Simulation summary

formula; space group; functional; net magnetization [T]; DOS spin polarization at E_F [%]
Sc6PdZn3; P21/m; r²SCAN; 0.060; 9
Cu3GeBr2F6; C2/m; r²SCAN; 0.064; -100